bare GaN(10-10), surface Ga atom (bonded to 4 N, and to Al of the adsorbate; 1.1 Å below the adsorbate-free surface's top heavy atom) beside reacted AlMe2(OiPr) (split into C4H10AlO (on Ga and N) and CH3 (on Ga)), coverage 1.01 per nm² | PBEsol ΔSCF on r²SCAN+rVV10 geometries (remark: its lab check passed, but had no case like this; other products may be lower) | Ga 2p3/2 chemical shift referenced to the substrate's own Ga 2p3/2 line 0.17 eV